Simulation summary

When the O/Al(111) system at an applied strain of -0.5% is calculated with PET-MAD (a learned potential), the Ead of O at 1/4 ML coverage is -5.41 eV, the energy of adsorption of additional oxygen from 1/4 up to 1/2 monolayer coverage is -5.65 eV, the differential Ead of O (θ from 1/2 to 1 ML) is -6.02 eV and the frequency of the oxygen vibration normal to the surface at 1/4 ML coverage is 401 cm^-1.
When oxygen on a -4.95% strained vanadium (110) surface with a layer of ruthenium just beneath the top atomic layer is calculated with r²SCAN (VASP), the Ead of O at 1/4 ML coverage is -5.56 eV, the energy of adsorption of additional oxygen from 1/4 up to 1/2 monolayer coverage is -4.29 eV and the differential Ead of O (θ from 1/2 to 1 ML) is -3.40 eV.
We ran BEEF-vdW (Quantum ESPRESSO) on oxygen on two atomic layers of rhenium supported on the (111) face of aluminum and found that its Ead of O at 1/4 ML coverage is -3.52 eV, its energy of adsorption of additional oxygen from 1/4 up to 1/2 monolayer coverage is -3.55 eV, its differential Ead of O (θ from 1/2 to 1 ML) is -3.21 eV and its work-function change Δφ at 1/4 monolayer is -0.06 eV.
We ran the mean of r²SCAN and BEEF-vdW on oxygen on a +3% strained rhenium (0001) surface with a layer of rhodium just beneath the top atomic layer and found that its Ead of O at 1/4 ML coverage is -3.79 eV, its energy of adsorption of additional oxygen from 1/4 up to 1/2 monolayer coverage is -3.53 eV, its differential Ead of O (θ from 1/2 to 1 ML) is -3.20 eV, its work-function change Δφ at 1/4 monolayer is -0.07 eV, its frequency of the oxygen vibration normal to the surface at 1/4 ML coverage is 485 cm^-1 and its energy of interchanging the first and second layers of the O-covered surface is 0.21 eV atom⁻¹.